compound	space group	system	functional	remark	result
α-Al2O3	R-3c	C on O's site next to Ga on Al's site, charge +3, spin 1/2, about C1 symmetry, nucleus: Al with 5 O at 1.76 to 2.08 Å and 1 C at 2.16 Å, 2.16 Å from the atom with the most spin	HSE06	the isotropic part lacks core polarization	a$_{iso}$(²⁷Al) 29.7 MHz; ²⁷Al anisotropic hyperfine constant b (A∥ = a + 2b) 5.16 MHz
amorphous InGaZnO4 of low density (5.53 g/cm³)	-	Ga atom (neighbours O at 1.80, 1.82 and 1.86 Å; H at 1.69 Å; nearest metal Ga at 3.15 Å; 1.69 Å from the defect) at an O vacancy with one H 3.2 Å away (charge -1; as H on metal; the missing O was bonded to 3 In and 1 Ga; the metals nearest to the vacant site are Zn at 1.4 Å, In at 1.8 Å, In at 2.3 Å, Ga at 3.0 Å and Ga at 3.5 Å)	LAK on r2SCAN geometries	such values missed their lab check; a learned potential made the glass; metals trap two of the electrons, and in HSE06 such forms are almost never as stable as charge +1; includes a lasting rearrangement of the glass	⁷¹Ga quadrupole coupling constant (C_Q) -20.4 MHz; η$_Q$ 0.76
amorphous indium-gallium oxide (1:5 In:Ga)	-	Ga atom (bonded to 5 O; to 4 O without the defect; 2.75 Å from the defect) at interstitial H (charge -1; as a hydroxyl; nearest metals Ga at 2.6 Å, Ga at 2.7 Å, Ga at 2.8 Å, Ga at 2.9 Å and Ga at 3.0 Å)	r2SCAN	not checked against measurements; a learned potential made the glass; metals trap two of the electrons, and in HSE06 such forms are almost never as stable as charge +1; includes a lasting rearrangement of the glass; without the cell's charged background, about 0.2 eV higher per unit of positive charge; with the core hole its sign may differ	ΔE$_B$(Ga 1s, initial state) with respect to the pristine-film Ga average -0.07 eV; Ga 1s binding energy shift without final-state effects, relative to the same atom in the absence of the defect -0.27 eV
TiSi2	Cmcm	dissolved Sb, rich limits set by the pure elements or spontaneous vacancies, ignoring other compounds	r2SCAN	this method missed its lab check	Ti-rich equilibrium activation enthalpy of diffusion via V_Si, with its most stable site as the zero of energy 0.50 eV; activation energy for Si-vacancy-mediated diffusion at equilibrium under Si-rich conditions, referenced to the most stable site 1.21 eV
dissociation of SiHCl$_3$* into SiHCl$_2$* and Cl* on the Si-terminated CoSi$_2$(111) surface precovered with 16.1 Si atoms/nm²	-	1.12 nm² surface supercell	r2SCAN+rVV10//rev-vdW-DF2	not checked against measurements	ΔE$_r$ (each adsorbed species calculated separately) -1.00 eV
neutral hydrolysis in water of the Si–C linkage in SiF$_3$–CH$_2$NH$_2$ (cluster model of a low-k film as made or after plasma exposure)	-	associative mechanism, in pure water, 3 extra water molecules treated explicitly	r2SCAN-D4/SMD//B3LYP-D4	this method missed its lab check; the change with temperature is unreliable	per-bond log10 TST rate (rate in s⁻¹) in water alone at T = 80 °C -5.6; per-bond log10 TST rate (rate in s⁻¹) in water alone at T = 160 °C -2.3
adsorbed CHCHCHC on the Al/Cu-terminated (001) facet of the η2 phase of CuAl (lattice parameters a > c > b)	-	-	rev-vdW-DF2	-	net adsorbate charge (Bader partitioning of the electron density) -2.21 e; adsorbate-induced work function change, one adsorbate per 1.23 nm² 0.03 eV; ω$_{max}$ of the adsorbate (harmonic) 3058 1/cm
InGaZnO4 (R3m) with Pb on 11.1% of the Ga sites (1.4×10²¹ cm⁻³)	-	crystal with Ga and Zn in separate layers, periodic array of neutral dopants, at the undoped r2SCAN lattice, no spin-orbit coupling	TASK on r2SCAN geometries	not checked against measurements; the conduction band edge is ill-defined	ΔE on doping (lowest sublevel of the split CB edge, majority spin) -1.423 eV; spectral weight of the lowest majority-spin level of the split conduction band minimum 44 %; ΔE on doping (2nd-lowest sublevel of the split CB edge, majority spin) 0.630 eV; percentage spectral weight of the second-lowest split CBM level, majority-spin channel 55 %
amorphous In-Ga-Zn-O (In:Ga:Zn = 3:1:2)	-	O atom (bonded to 2 In and 2 Zn; 2.97 Å from the defect) at an O vacancy holding one H (charge -1; as H on metal; the missing O was bonded to 3 In and 1 Ga; nearest metals In at 2.0 Å, Ga at 2.1 Å, In at 2.2 Å, In at 2.2 Å and Zn at 3.3 Å)	LAK on r2SCAN geometries	such values missed their lab check; a learned potential made the glass; it may ionize in a larger cell; metals trap two of the electrons, and in HSE06 such forms are almost never as stable as charge +1	¹⁷O NMR quadrupolar coupling parameter C_Q 2.23 MHz
amorphous gallium-zinc oxide (2:1 Ga:Zn)	-	Ga atom (bonded to 4 O at 1.82 to 1.87 Å), defect-free, melt-quenched sample 5	HSE06 on r2SCAN geometries	such values missed their lab check; a learned potential made the glass; the sign means little, as η is near 1	⁷¹Ga quadrupole coupling constant (C_Q) -10.8 MHz
antipolar orthorhombic (Pbca) ZrO2 with La on 3.12% of the cation sites and H on 1.56% of the anion sites	-	stress-free, one quasi-random Zr31LaO63H cell	HSE06 on r2SCAN+rVV10 geometries	not checked against measurements	highest occupied electronic level measured from that of the polar Pca2_1 structure, with energies lined up at the anions -0.07 eV; ΔE$_C$ relative to the polar Pca21 phase (aligned at the anions) -0.16 eV
Se-doped AlN (P63mc, 2.78% of N sites substituted, 1.3×10²¹ cm⁻³)	-	supercell with periodic neutral dopants, lattice constants from r2SCAN for the undoped host, m site, no spin-orbit	TASK on r2SCAN geometries	not checked against measurements	ΔE on doping (lowest sublevel of the split CB edge, majority spin) -1.783 eV; spectral weight of the lowest majority-spin level of the split conduction band minimum 12 %; ΔE on doping (2nd-lowest sublevel of the split CB edge, majority spin) 0.037 eV; percentage spectral weight of the second-lowest split CBM level, majority-spin channel 75 %
EtSH adsorbed on bare anatase TiO2(001)	-	coverage 0.78 per nm², reacted: split into C2H5S (on Ti) and H (on O), 1 S-H bond opened	r2SCAN+rVV10	not checked against measurements; the real surface's reconstruction is left out; the surface is metastable, as it has a lower form; other products may be lower	reactive adsorption energy E$_{ads}$ vs. gas-phase adsorbate (more negative = stronger binding) -1.83 eV
second transition state in the aqueous cleavage of the Si-O bond of Si(OH)3-OTi(OH)3 (a cluster model of a silicate of Ti) by HF	-	3 further explicit waters, etchant at 1 mol/L, associative path; at this point: Si-O breaks	ωB97M-V/SMD//B3LYP-D4	-	Wiberg bond order between the central Si and the leaving O 0.27; IAO-derived charge of the silicon center 1.93 e; IAO partial charge of the leaving oxygen atom -0.69 e
monoclinic zirconium oxide	-	Au substituting for Zr, charge -2, spin 1/2, about C1 symmetry, nucleus: Zr with 7 O at 2.00 to 2.28 Å, 3.67 Å from the atom with the most spin	r2SCAN on HSE06 geometries	hardly checked against measurements for such a metal; the isotropic part lacks core polarization; in a test radical the isotropic part was over 25% off the all-electron value	⁹¹Zr anisotropic hyperfine coupling constant b (A∥ = a + 2b) -0.96 MHz
ClF$_3$ on θ-TaN(0001) with a full NH layer in place of the next N layer	-	coverage 1.12 per nm², reacted: split into F2Cl (unbound) and HF (with H from the surface, unbound), 1 Cl-F bond opened	r2SCAN+rVV10	not checked against measurements; an idealized termination	reactive adsorption energy E$_{ads}$ vs. gas-phase adsorbate (more negative = stronger binding) -4.19 eV